DFT results

We ran HSE06 on Co_i in diamond cubic elemental silicon (Fd-3m) (most favourable atomic arrangement for each defect charge) and found that its isotropic principal value of the elastic dipole (positive if it expands the crystal) (charge +1, Fermi level at the valence band top) is 2.7 eV.

When an isolated pair of neutral Ar and Xe atoms (lowest electronic state found, spin-unrestricted) is calculated with scalar-relativistic MP2 (remark: unlike r2SCAN's), the net number of unpaired spins (1.3 Å apart) is 0.00.

When an O atom (neighbours Zn at 1.94 Å (which has 5 O), Zn at 1.95 Å (4 O), In at 2.08 Å (4 O); 3.11 Å from the defect) at an O vacancy holding one H (charge 0; as H on metal; the missing O was bonded to 1 In, 1 Ga and 1 Zn; nearest metals Ga at 1.8 Å, In at 2.0 Å, Zn at 2.5 Å, Zn at 2.8 Å and Ga at 3.6 Å) in amorphous form of InGaZnO4 is calculated with r²SCAN (remark: not checked against measurements; a learned potential made the glass; it may ionize in a larger cell; this form is never the stable one in HSE06), the isotropic ¹⁷O hyperfine coupling is -65.0 MHz, the principal ¹⁷O hyperfine value (smallest in size) is -48.0 MHz, the principal ¹⁷O hyperfine value (middle in size) is -48.0 MHz and the principal ¹⁷O hyperfine value (largest in size) is -100 MHz.

When the reaction [C3H7O]* + HfCl4 → Cl* + [C3H7O]HfCl3* at a full inhibitor layer of isopropanol (bound by iPrOH → C3H7O* + ½ H2; 3.8 per nm²), less one molecule per cell, on bare Ru(0001) surface (in-plane cell area 1.57 nm², pressure of the gas 10 Pa) is calculated with transition-state theory on optB88-vdW//r2SCAN+rVV10 (remark: not checked against measurements; a higher saddle may lie on the way; an unconfirmed saddle; with estimated vibrations), the Arrhenius activation energy of the reaction from the adsorbed state (250 °C) is 0.27 eV, the log10 of the rate constant of the reaction from the adsorbed state in s⁻¹ (250 °C) is 10.6, the log10 of the reverse rate constant in s⁻¹ (250 °C) is 12.8 and the log10 of the forward rate per site in s⁻¹, ignoring the reverse reaction (250 °C) is 4.1.

When the reaction [C2H5S]* + Ru(EtCp)2 → EtCp* + [C2H5S]Ru(EtCp) (Ru(EtCp)2 = bis(ethylcyclopentadienyl)ruthenium) at a full inhibitor layer of ethanethiol (bound by EtSH → C2H5S* + ½ H2; 6.1 per nm²), less one molecule per cell, on bare Cu(111) surface (A = 1.48 nm² per cell) is calculated with optB88-vdW//r2SCAN+rVV10 (remark: not checked against measurements), the reaction energy (from the separated reactants to the separated products) is 2.62 eV.

We ran r²SCAN on cubic titanium mononitride (Fm-3m) (under uniaxial tension along [221], all other stress components relaxed) (remark: past the first instability in r2SCAN) and found that its volume change (at 30% tensile strain) is 18.4 %, its volume change (at 32.5% tensile strain) is 20.3 %, its volume change (at 35% tensile strain) is 22.4 % and its volume change (at 37.5% tensile strain) is 24.5 %.

We ran transition-state theory on rev-vdW-DF2//r2SCAN+rVV10 on the reaction Mo(C6H6)2 → C12H11Mo* + H* (by C-H scission) at a full inhibitor layer of acetylacetone (enol) (bound by Hacac → C5H7O2* + ½ H2; 2.7 per nm²), less one molecule per cell, on bare W(110) surface (in-plane cell area 1.48 nm², pressure of the gas 10 Pa) (remark: not checked against measurements; a spectator ligand has slipped on or left its metal; a structure isn't fully relaxed; other bonds change too; with estimated vibrations) and found that its log10 of the net rate per site in s⁻¹, ignoring competing reactions (150 °C) is 4.2, its log10 of the net rate per site in s⁻¹, ignoring competing reactions (250 °C) is 4.2 and its log10 of the net rate per site in s⁻¹, ignoring competing reactions (350 °C) is 4.1.

We ran optB88-vdW//rev-vdW-DF2 on the reaction MoCpN(CO)2* → MoN(CO)2* + (Cp)* on Mo(110) (remark: this method puts whole depositions too far uphill) and found that its reaction energy (each species adsorbed separately) is 0.79 eV.